Calculated properties

Crystal	Case	Method	Remark	Length of the breaking Ru–F bond [Å]	Bond order (Mayer) of the Ru–F bond undergoing cleavage	Length of the breaking Al–C bond [Å]	Bond order (Mayer) of the Al–C bond undergoing cleavage	r_Ru–C (forming bond) [Å]	MBO of the forming Ru–C bond
saddle point for the gas-phase RuF5 + Al(C2H5)3 → Ru(C2H5)F4 + Al(C2H5)2F ligand-exchange reaction	quartet pathway	ωB97X-D3(BJ)	spin-contaminated	2.18	0.31	2.40	0.44	4.41	0.00